{"compound": "LiAlTe₂", "space_group": "Pna2₁, orthorhombic", "method": "HSE06 hybrid DFT", "computed band gap [eV]": 3.12}
{"compound": "MgBeSe₂", "space_group": "I4̄2d, tetragonal", "method": "HSE06 hybrid DFT", "computed band gap [eV]": 3.65}
{"compound": "Cs3Sc3Te2Se4", "space_group": "P-3m1", "method": "HSE06 hybrid DFT", "computed band gap [eV]": 0.92}
{"compound": "MgAl₂Te₄", "space_group": "R3̄m, rhombohedral", "method": "HSE06 hybrid DFT", "computed band gap [eV]": 1.38}
{"compound": "Zr₆SiBr₁₂", "space_group": "R3̄, rhombohedral", "method": "HSE06 hybrid DFT", "computed band gap [eV]": 0.37}
{"compound": "(NH₄)₂C₂O₄·H₂O", "space_group": "Pba2, orthorhombic", "method": "HSE06 hybrid DFT", "computed band gap [eV]": 4.96}
{"compound": "K₃TlTiO₂F₄", "space_group": "I4mm, tetragonal", "method": "DD-r2SCANH with spin-orbit coupling", "computed band gap [eV]": 4.02}
{"compound": "RaCu2ThS4", "space_group": "Cm", "method": "HSE06 hybrid DFT", "computed band gap [eV]": 2.33}
{"compound": "K₄Be₃O₅", "space_group": "C2/c, monoclinic", "method": "GW (G₀W₀@r2SCAN)", "computed band gap [eV]": 6.22}
{"compound": "Rb2PtP2", "space_group": "Cmcm", "method": "HSE06 hybrid DFT", "computed band gap [eV]": 1.42}
{"compound": "Ta₂Cr₃Os", "space_group": "P6₃/mmc, hexagonal", "method": "r2SCAN meta-GGA", "computed band gap [eV]": 0.00}
{"compound": "Ba₃Hf₂O₇", "space_group": "I4/mmm, tetragonal", "method": "r2SCAN meta-GGA", "computed band gap [eV]": 4.19}